{"compound": "Ni3AgSb2Bi", "space_group": "Cm, monoclinic", "method": "DFT-r2SCAN", "average distance from the Sb site to its 5 nearest neighbors [Å]": 2.577}